First-principles data

Formula; Symmetry; Theory; Remark; E_f [eV per atom]
triclinic NbVS6; #2; vdW-DF2; doubtful: it includes the strain energy of another functional's geometry; -0.82
tetragonal Hf2Pt12AlGa; #139; DFT (r2SCAN); -; -0.89
cubic Mn3CoSe4; #215; DFT (r2SCAN); "not the ground state; doubtful: it includes the strain energy of another functional's geometry"; -0.49
monoclinic VSi2O6; #15; DFT-PBEsol; -; -2.63
eta-Ti3N2; R-3m; rMS-RPBEl; doubtful: it includes the strain energy of another functional's geometry; -1.40
cubic La4PoTe3; #221; LAK; doubtful: it includes the strain energy of another functional's geometry; -1.57
CdBe2Se3; Cc; PET-OMAD-S (machine-learned potential); -; -0.69
monoclinic Ag2Al; #11; DFT (r2SCAN); -; -0.05